First-principles data

rock salt sodium iodide | PBEsol | cell length a: 6.402 Å | mass per unit volume: 3.795 g cm⁻³ | mean nearest-neighbor separation: 3.201 Å | avg. distance from Na to its 6 NNs: 3.201 Å; vs measured: a = 6.46 Å (rock-salt (B1), 298 K), density 3.67 g/cm³